First-principles data

compound & system & method & remark & result \\
\hline
gas-phase reaction CuCl(SMe2) → CuCl + Me2S & - & PBE0-D3(BJ) & this method missed its lab check & bond dissociation enthalpy at 298 K 173.0 kJ/mol; reaction entropy at 298 K and 1 bar 141 J/(mol K) \\
gas-phase reaction Mg(NEtMe)2 → Mg(NEtMe) + NEtMe & - & r²SCAN-D4//PBE0-D3(BJ) & not checked against measurements & bond dissociation enthalpy at 298 K 263.7 kJ/mol \\
gas-phase reaction Ta(NEtMe)5 → Ta(NEtMe)4 + NEtMe & - & ωB97M-V//PBE0-D3(BJ) & not checked against measurements & bond dissociation enthalpy at 298 K 272.9 kJ/mol; Gibbs energy of reaction at 298 K and 1 bar 200 kJ/mol; Gibbs energy of reaction at 500 K and 1 bar 152 kJ/mol; Gibbs energy of reaction at 700 K and 1 bar 105 kJ/mol \\
gas-phase reaction ZnEt2(CO) → ZnEt2 + CO & - & CCSD(T)//PBE0-D3(BJ) & not checked against measurements; a ligand is only loosely held & bond dissociation enthalpy at 298 K 6.1 kJ/mol \\
gas-phase reaction Pd(nacnac)2 → Pd(nacnac) + nacnac & nacnac: N,N'-dimethyl-2,4-pentanediiminato & PBE0-D3(BJ) & not checked against measurements & bond dissociation enthalpy at 298 K 297.0 kJ/mol; reaction entropy at 298 K and 1 bar 269 J/(mol K) \\
gas-phase reaction AlI2 → AlI + I & - & ωB97M(2)//PBE0-D3(BJ) & not checked against measurements & bond dissociation enthalpy at 298 K 152.0 kJ/mol \\
gas-phase reaction Co(mmp)2 → Co(mmp) + mmp & mmp: 1-methoxy-2-methyl-2-propoxo & r²SCAN-D4//PBE0-D3(BJ) & not checked against measurements; a ground state's spin is unsure & bond dissociation enthalpy at 298 K 427.4 kJ/mol \\
the gas-phase reaction InF(OH)2 → InF(OH) + OH & - & r²SCAN-D4//PBE0-D3(BJ) & not checked against measurements & bond dissociation enthalpy at 298 K 324.6 kJ/mol \\